First-principles data

Formula & Space group & Case & Functional & Remark & Result \\
\hline
β-Ga2O3 & C2/m & interstitial Mn & HSE & - & distance from the Mn atom to its nearest neighbour, O (charge +4) 1.82 Å; distance from the Mn atom to its nearest neighbour, O (charge +2) 1.91 Å; distance from the Mn atom to its nearest neighbour, O (charge +1) 1.92 Å \\
indium gallium zinc oxide (ZnInGaO$_4$) & R3m & Mn in an interstitial position & DD-RSH-CAM & this charge state isn't settled & distance from the Mn atom to its nearest neighbour, O (charge +2) 2.08 Å \\
wurtzite zinc(II) oxide & - & Mn in an interstitial position & r²SCAN & - & distance from the Mn atom to its nearest neighbour, O (charge +4) 1.80 Å; distance from the Mn atom to its nearest neighbour, O (charge +3) 1.91 Å; distance from the Mn atom to its nearest neighbour, O (charge +2) 1.96 Å \\
monoclinic zirconium dioxide & P2$_1$/c & Mn substitutional on Zr & DD-RSH-CAM & - & distance from the Mn atom to its nearest neighbour, O (charge +3) 1.80 Å; displacement of the Mn atom from the lattice site (charge +3) 0.43 Å; distance from the Mn atom to its nearest neighbour, O (charge +1) 1.86 Å; displacement of the Mn atom from the lattice site (charge +1) 0.42 Å; distance from the Mn atom to its nearest neighbour, O (charge 0) 1.85 Å; displacement of the Mn atom from the lattice site (charge 0) 0.31 Å \\
ferroelectric orthorhombic hafnia & - & Mn substitutional on Hf & HSE & this charge state isn't settled & distance from the Mn atom to its nearest neighbour, O (charge -1) 1.92 Å; displacement of the Mn atom from the lattice site (charge -1) 0.24 Å; distance from the Mn atom to its nearest neighbour, O (charge -2) 2.07 Å; displacement of the Mn atom from the lattice site (charge -2) 0.10 Å \\
rutile TiO2 & P42/mnm & Mn on Ti's site & DD-RSH-CAM & this charge state isn't settled & distance from the Mn atom to its nearest neighbour, O (charge -1) 1.95 Å; displacement of the Mn atom from the lattice site (charge -1) 0.00 Å; distance from the Mn atom to its nearest neighbour, O (charge -2) 2.10 Å; displacement of the Mn atom from the lattice site (charge -2) 0.00 Å; distance from the Mn atom to its nearest neighbour, O (charge -3) 2.12 Å; displacement of the Mn atom from the lattice site (charge -3) 0.00 Å \\
alpha-Al2O3 & R-3c & interstitial Mn & HSE & - & distance from the Mn atom to its nearest neighbour, O (charge +4) 1.85 Å; distance from the Mn atom to its nearest neighbour, O (charge +3) 1.90 Å; distance from the Mn atom to its nearest neighbour, O (charge +2) 2.02 Å; distance from the Mn atom to its nearest neighbour, O (charge +1) 2.02 Å; distance from the Mn atom to its nearest neighbour, O (charge -2) 2.10 Å \\
rutile SnO2 & P42/mnm & interstitial Mn & r²SCAN & - & distance from the Mn atom to its nearest neighbour, O (charge +4) 1.84 Å; distance from the Mn atom to its nearest neighbour, O (charge +3) 1.84 Å; distance from the Mn atom to its nearest neighbour, O (charge +2) 1.95 Å \\
periclase (magnesia) & - & Mn in an interstitial position & DD-RSH-CAM & the guest may have taken a host atom's site & distance from the Mn atom to its nearest neighbour, O (charge +4) 1.81 Å \\
bixbyite In2O3 & Ia-3 & Mn on In's site, on the 24d site with 6 O neighbours at a mean 2.19 Å & HSE & - & distance from the Mn atom to its nearest neighbour, O (charge +2) 1.89 Å; displacement of the Mn atom from the lattice site (charge +2) 0.11 Å; distance from the Mn atom to its nearest neighbour, O (charge +1) 1.93 Å; displacement of the Mn atom from the lattice site (charge +1) 0.04 Å; distance from the Mn atom to its nearest neighbour, O (charge 0) 1.93 Å; displacement of the Mn atom from the lattice site (charge 0) 0.09 Å \\